ZrAlNi<sub>6</sub> (P4/mmm), keeping the ZrCoNi<sub>6</sub> lattice by r²SCAN+rVV10 => density of states within about 0.2 eV of the Fermi level 0.771 states/eV per atom
Mn<sub>2</sub>S<sub>3</sub> (R-3c), -1% isotropic strain within the (0001) plane by r²SCAN => density of states within about 0.2 eV of the Fermi level 0.445 states/eV per atom, largest spin moment on one atom 2.864 μB
SnGeC<sub>4</sub> (Cm) by GGA-PBEsol => density of states within about 0.2 eV of the Fermi level 0.176 states/eV per atom
KInO<sub>2</sub> (R-3m) by GGA-PBEsol (remark: without LO-TO splitting) => top optical phonon 507 cm⁻¹
Re<sub>5</sub>Ni (P4/mmm), keeping the Mn<sub>5</sub>Ni lattice by PBEsol+DMFT => calculated band gap 0.00 eV
NaAu<sub>3</sub>HfTe<sub>4</sub> (P-43m), +3.6% isotropic strain within the (001) plane by TPSS => hole mass (harmonic mean over directions) 0.363 m_e
Zr<sub>2</sub>NbReS<sub>8</sub> (Imm2) by r²SCAN+D3(BJ) => longest distance from Nb to its first shell of neighbours 2.499 Å
Ba<sub>2</sub>TiBiSe<sub>6</sub> (R-3) by HSE (remark: doubtful: it includes the strain energy of another functional's geometry) => energy of formation -1.25 eV per atom
CdSnZn<sub>2</sub>Te<sub>4</sub> (I-4), +1.5% isotropic strain within the (001) plane by HSE => calculated band gap 0.87 eV
Ga2SeS (P2/m), -1% uniaxial strain along [010] by PBE0 => calculated band gap 2.73 eV
Sr<sub>2</sub>Ni<sub>2</sub>SnSi<sub>3</sub> (Cm), under uniaxial strain of +0.75% in the [100] direction by r²SCAN => lattice constant a 8.897 Å, lattice constant b 8.330 Å, lattice constant c 8.841 Å, density 5.190 g/cm³, mean distance to the nearest neighbour 2.571 Å, shortest distance from Sr to its first shell of neighbours 3.143 Å
CaNbVO<sub>6</sub> (P-1), ordered P-1 structure with 33% unlike-atom pairs by HSE => median energy of the optical transitions 8.296 eV
V<sub>5</sub>Al (C2/m) by PET-OMat-S (machine-learned potential) => lowest optical phonon at the zone centre (negative if imaginary) 140.8 cm⁻¹
Fr<sub>2</sub>PdF<sub>5</sub> (P4/mmm), -1% isotropic strain within the (001) plane by r²SCAN => volume 22.8 Å³ per atom
In5Ga2As2Sb5 (R3m), at 1 GPa by r²SCAN => volume 30.9 Å³ per atom
B1 CdO by r²SCAN => shear modulus (Hill average) 53.90 GPa, Young's modulus (Hill average) 144.4 GPa, energy relative to the wurtzite structure -79.57 meV/atom, Poisson's ratio (Hill average) 0.340, longitudinal speed of sound in a polycrystal 5.237 km/s, transverse speed of sound in a polycrystal 2.581 km/s
Rb<sub>3</sub>AsS<sub>4</sub> (I-43m) by r²SCAN+D3(BJ)-ATM => static permittivity 7.3
KGaTe<sub>2</sub> (Cccm) by DFT-LDA (remark: doubtful) => hole mass (harmonic mean over directions) 0.911 m_e
LaAg2Ga2 (I4/mmm) by PET-OMat-S (machine-learned potential) => bulk modulus 71 GPa
C10H8N2O2Se (P-1) by rVV10 => lowest optical phonon at the zone centre (negative if imaginary) 39.13 cm⁻¹
Sc2InGaO6 (R3), +1.5% uniaxial strain along [11-20], other dimensions held by r²SCAN => mean distance to the nearest neighbour 2.038 Å, shortest distance from Sc to its first shell of neighbours 2.065 Å, longest distance from Sc to its first shell of neighbours 2.212 Å
Ba3SnO5 (P-43m), on the lattice of Ba3GeO5 by HSE => mean distance to the nearest neighbour 2.248 Å, mean distance from the Sn site to its 4 nearest neighbours 1.926 Å
Ti<sub>2</sub>PtAl<sub>3</sub> (Cmmm) by PBEsol+DMFT => largest lasting moment of a d shell in the paramagnet 0.271 μB, largest instantaneous moment of a d shell 1.647 μB, mass enhancement of the quasiparticles 1.251
CuNiPt<sub>6</sub> (I4/mmm) by r²SCAN => volume 14.3 Å³ per atom